Calculated properties

compound, symmetry, functional, result
Nb3NiSe6, No. 182, r2SCAN + spin-orbit coupling, "orbital moments (spins along c, Ni) 0.066 μB; orbital moments (spins along a, Ni) 0.058 μB"
Pb2Cs2S3, No. 14, r2SCAN+rVV10, electron density of states mass 0.44 m_e; effective density of conduction states at 300 K 7.2e+18 per cm³; distance to the next conduction band 0.37 eV; hole mass 0.63 m_e; hole density of states mass 0.64 m_e; effective density of valence states at 300 K 1.3e+19 per cm³